Calculated properties

Formula	Symmetry	Theory	Frequency of the lowest Γ-point optical mode (negative values denote imaginary frequencies) [cm-1]
Ge3SeTe2	P3m1	r2SCAN	47.18